With LAK on r²SCAN geometries, we obtain for the O atom (of those within 4 Å) whose 1s level changes most at an O vacancy holding one H (charge +1) in amorphous In-Ga-Zn-O (In:Ga:Zn = 4:2:3) (remark: such values missed their lab check; a learned potential made the glass; some sites include a lasting rearrangement of the glass) an average absolute ¹⁷O quadrupole coupling constant C_Q for 18 sites of 3.22 MHz, a 18-site minimum of the magnitude of C_Q = eQV_zz/h for O-17 of 1.62 MHz, a largest absolute ¹⁷O quadrupole coupling constant C_Q among 18 sites of 5.92 MHz and a ¹⁷O NQCC (C_Q) magnitude scatter (1σ, N = 18 sites) of 1.39 MHz.

With DFT-PBEsol, we obtain for tetragonal (P42/nmc) Hf0.5Zr0.5O2 with Be on 3.12% of the cation sites and compensating vacancies on 1.56% of the O sites (clamped to the polar phase's (001) plane at 0% biaxial strain, in its own lowest orientation, one quasi-random Zr16Hf15BeO63 cell) (remark: not checked against measurements; the tetragonal cell is distorted, and is tetragonal only on average) a pseudocubic lattice parameter, shortest axis of 5.033 Å, a second-longest pseudocubic lattice parameter of 5.061 Å and a longest cell edge in the pseudocubic setting of 5.237 Å.

Calculations on the reaction C2H7ClNSi* + H* → C2H8ClNSi at a full inhibitor layer of dichlorodimethylsilane (bound by SiMe2Cl2 + H* → SiC2H6Cl* + HCl; 2.6 per nm²) on a-Si3N4 surface bearing 4.3 NH2 groups and 4.3 NH groups per nm² (1.16 nm² cell) with rev-vdW-DF2//r²SCAN+rVV10 (remark: r2SCAN+rVV10 missed its lab check on layers' densities and losses; its edge-sharing tetrahedra may be unusually reactive; one patch of a glass that a learned potential made; the products lie above the transition state; the slab has a lower form) yield an activation energy (E_act) of 2.25 eV.

With r²SCAN+rVV10, we obtain for a 3-atom Mn cluster on bare cubic TaN(100), distorted (unreacted with the surface) (remark: this method missed its lab check; a much lower form may have been missed; rests on an intact structure that is metastable against reacting with the surface; the slab's magnetism may be an artefact; a soft, vacancy-free slab, unlike the real crystal) an energy of the heaped or upright form less the flat-lying form of 3.14 eV.